Simulation summary

| Crystal | Space group | Theory | Birefringence | Refractive index |
|---|---|---|---|---|
| sodium tin trichloride (NaSnCl₃) | Pna2₁ | r²SCAN, of the electrons alone, at long wavelengths | 0.054 | 1.905 |
| La₅As₂O₁₀(N₃) | C2/m | r²SCAN, of the electrons alone, at long wavelengths | 0.092 | 2.023 |
| LiIn(CO₃)₂ | C2/c | HSE06, of the electrons alone, at long wavelengths | 0.189 | 1.657 |
| LiSnBr₃ | R3c | r²SCAN, of the electrons alone, at long wavelengths | 0.038 | 2.087 |